Ba3Ti2S6 (I4/mmm), +1% biaxial strain in the (001) plane, other dimensions held by rev-vdW-DF2 -> magnetic moment 0.0 μB/atom
NbW3CN3 (P3m1) by LDA -> formation energy -0.6 eV/atom
SrMg₂Ti₂O₇ (Imm2), -3% uniaxial deformation along [100], cell otherwise fixed by r2SCAN -> mean distance to the nearest neighbour 1.961 Å, shortest distance from Mg to its first shell of neighbours 1.954 Å, longest distance from Mg to its first shell of neighbours 2.258 Å
TaNb₂Au₆ (R3̄m), at p = 2 GPa by PBEsol -> lowest optical phonon at the zone centre (negative if imaginary) 53.48 cm⁻¹
Rh₆Cu₃Sn₂Si (Immm) by optPBE-vdW -> volume 14 Å³/atom
ZrScRh10 (C2/m) by TM (remark: doubtful: it includes the strain energy of another functional's geometry) -> formation energy -0.4 eV/atom
phi-AgIn₂ (I4/mcm), (110) biaxial strain, ε∥ = -4.5%, ε⊥ = 0 by r2SCAN -> density of states within about 0.2 eV of the Fermi level 0.346 states/eV per atom, energy relative to the unstrained cell 40.94 meV/atom, mean in-plane stress, positive in tension -7.498 GPa
MnAu₇ (I4/mmm) by MACE-MPA-0 (machine-learned potential) (remark: doubtful) -> volume 18 Å³/atom
Y2ScInN4 (P4mm) by PBEsol -> elastic Debye temperature 580.6 K
A15 Nb₃Rh by vdW-DF2 (remark: doubtful: it includes the strain energy of another functional's geometry) -> formation energy -0.2 eV/atom
LiCo2GaO4 (I-42m) by HSE06 -> formation energy -1.8 eV/atom
Cu2InGaO4 (P2/m) by r2SCAN (remark: without LO-TO splitting) -> highest zone-center phonon 696 cm-1
Al₂GaB₂P₅ (Cm), uniaxially strained by +1.5% along [010] by PBEsol (remark: without LO-TO splitting) -> highest zone-center phonon 686 cm-1
VPdS₂ (R3̄m) by r2SCAN -> density of states within about 0.2 eV of the Fermi level 0.347 states/eV per atom, mean Fermi velocity 4.079 10⁵ m/s, Drude plasma energy (mean over directions) 3.067 eV, Drude plasma energy (in the basal plane) 3.596 eV, Drude plasma energy (along c) 1.535 eV, resistivity times mean free path, ρλ (mean over directions) 26.45 10⁻¹⁶ Ω m²
BaRuRhP₂ (I4̄m2) by PBEsol -> elastic constant C33 120.5 GPa, elastic constant C44 35.23 GPa, Poisson's ratio (Hill average) 0.264, longitudinal speed of sound in a polycrystal 5.041 km/s, transverse speed of sound in a polycrystal 2.856 km/s, elastic Debye temperature 352.5 K
ScZnCoGa (F4̄3m) by SevenNet-0 (machine-learned potential) (remark: without LO-TO splitting) -> highest zone-center phonon 232 cm-1
TiSnS₄ (P3m1) by LDA -> calculated band gap 0.4 eV
HfCoNiSi₂ (I4̄m2) by PBEsol -> magnetic moment 0.1 μB/atom
TaMoCSe2 (P3m1) by rVV10 (remark: without LO-TO splitting) -> highest zone-center phonon 596 cm-1
TiAl3-type TaNi₃, biaxially strained by +2.4% in the (100) plane by HSE06 -> lowest optical phonon at the zone centre (negative if imaginary) 150.3 cm⁻¹
Lu₂InS (R3̄m) by LDA (VWN) -> density of states within about 0.2 eV of the Fermi level 0.421 states/eV per atom, mean Fermi velocity 5.305 10⁵ m/s
Zr2VN3 (C2/m) by r2SCAN -> volume 11 Å³/atom
Mg3SnS4 (P4/mmm), +3.6% shear strain between [100] and [001] by PBEsol (remark: without LO-TO splitting) -> highest zone-center phonon 304 cm-1
Zr₄C₂SSe (P6̄m2) by MACE-MPA-0 (machine-learned potential) -> lowest optical phonon at the zone centre (negative if imaginary) 84.56 cm⁻¹